* MnNBr (Pmmn): r2SCAN+rVV10 (remark: the magnetic order is undecided) site magnetic moment (max.) 2.69 μB, J$_s$ 0.70 T, energy by which FM order is favored over the best competing order 1 meV per magnetic atom
* Bi$_2$IrTe$_5$ (I4/mmm): r2SCAN+rVV10 cell volume per atom 29 Å³/atom
* ScTi3O6 (P21/m): r2SCAN+U theoretical bandgap 1.2 eV
* LiTi$_3$Te$_6$ (P$\bar{3}$m1): r2SCAN+rVV10 density 5.89 g/cm³, decomposition energy (negative if stable) 11 meV per atom, E$_{coh}$ per atom 4.02 eV/atom, density of states at the Fermi energy 0.51 per eV per atom
* MgV$_3$N$_4$ (P6$_3$/mmc): r2SCAN meta-GGA (remark: the magnetic order is undecided) magnetization M 0.0 Bohr magnetons per atom
* Li2SrIn2Ge2 (R-3m), (10-17) surface: r2SCAN meta-GGA surface energy per unit area 0.6 J/m2
* BiGaO$_3$ (110) (Cmcm): r2SCAN meta-GGA surface energy per unit area 0.5 J/m2
* InGa3O6 (P63/mcm): r2SCAN meta-GGA cell volume per atom 12 Å³/atom
* Al$_2$WN$_4$ (R$\bar{3}$): r2SCAN meta-GGA formation enthalpy -1.1 eV/atom
* PO2F (P212121): the RPA on formation and cohesion (on r2SCAN's orbitals) atomisation energy per atom within the random phase approximation (RPA) 4.51 eV/atom, RPA formation energy -2.26 eV/atom
* GeWO$_5$ (I4/mmm): r2SCAN+rVV10 cell volume per atom 14 Å³/atom
* Ag$_4$TeO$_5$ (P$\bar{1}$): r2SCAN meta-GGA cell volume per atom 14 Å³/atom
* B31 nickel monosilicide (001), spin-unpolarized: r2SCAN meta-GGA surface energy per unit area 1.9 J/m2
* NaPd$_2$ (Fd$\bar{3}$m): r2SCAN meta-GGA theoretical bandgap 0.0 eV
* MgVMo$_3$N$_6$ (0001) (P$\bar{6}$c2): r2SCAN meta-GGA surface energy per unit area 2.2 J/m2
* Co$_4$GeSi (Pna2$_1$): DFT (PBEsol) cell volume per atom 11 Å³/atom